We ran rev-vdW-DF2 on the reaction CHCHCHCCHCHC* → CCHCHCCHCHC* + H* on Rh(211) (remark: not checked against measurements) and found that its energy of reaction with all species adsorbed separately is -0.55 eV.

We ran rev-vdW-DF2 on the surface reaction SiI(ads) + H(ads) → HI(ads) + Si(ads) on Ni-terminated δ-Ni₂Si(100) (lattice parameters b < a < c) (remark: not checked against measurements; a bond is so stretched that an adsorbate may be little more than its pieces; the surface itself rearranges) and found that its energy of reaction with all species adsorbed separately is 0.97 eV.

We ran r2SCAN+rVV10 on the reaction SiH2(g) → SiH2* (addition to dangling bonds; the Si atom bridges the two sites) at the two atoms of one dimer (bare Si and bare Si) on Si(001)-(2×1):H surface, apart from the reacting sites (2.36 nm² simulation cell) (remark: not checked against measurements; a structure isn't fully relaxed) and found that its reaction energy from separated reactants to product is -3.85 eV.

When the elementary step AlI₂* + CoCl₂* → AlClI₂* + CoCl* on Al/Co-terminated CoAl(110) is calculated with r2SCAN+rVV10//rev-vdW-DF2 (remark: this method puts whole depositions too far uphill; a bond is so stretched that an adsorbate may be little more than its pieces; the energy of spin polarization is rev-vdW-DF2's; an adsorbate has partly split; the program warned about an electronic state; the slab's lower magnetic state isn't used), the energy of reaction with all species adsorbed separately is -0.55 eV.